First-principles data

- non-crystalline MoO3 bearing 4.1 surface OH per nm² as a stand-in for the native oxide of Mo metal in comparison with non-crystalline HfO2 bearing 6.7 surface OH per nm², initial uptake of MoO2Cl2 with no inhibitor, precursor at 10 Pa: transition-state theory on HSE06-D3(BJ)//r²SCAN+rVV10 (no better than guessing on published processes) (remark: r2SCAN+rVV10 missed its lab check on sticking probabilities; first steps on ideal surfaces, not a film's selectivity; one patch of a glass that a learned potential made; the limits are for a further step that takes 1 s or no time; this approach missed its lab check on selectivity; uptake on oxidised Mo is rough) lower limit of log10 of the uptake rate on oxidised Mo over that on HfO2 (250 °C) -7.9, lower limit of log10 of the uptake rate on oxidised Mo over that on HfO2 (400 °C) -7.1, lower limit of log10 of the uptake rate on oxidised Mo over that on HfO2 (550 °C) -6.5, upper limit of log10 of the uptake rate on oxidised Mo over that on HfO2 (250 °C) -2.8, upper limit of log10 of the uptake rate on oxidised Mo over that on HfO2 (400 °C) -3.1, upper limit of log10 of the uptake rate on oxidised Mo over that on HfO2 (550 °C) -3.3